| compound | space group | functional | dip position in the reflection spectrum [nm] | reflectance at the dip minimum [%] |
|---|---|---|---|---|
| TaNb2C3 | C2/m | r2SCAN | 440 | 31 |